Simulation summary

- layer of N atoms adsorbed on the (010) surface of NiSi terminated by Ni and Si, lattice parameters b < a < c, 10.4 N atoms per nm²: rev-vdW-DF2 (remark: this method missed its lab check on pure metals) average adsorption energy per N atom relative to NH<sub>3</sub>(g) − 3/2 H<sub>2</sub>(g), negative if exothermic 0.21 eV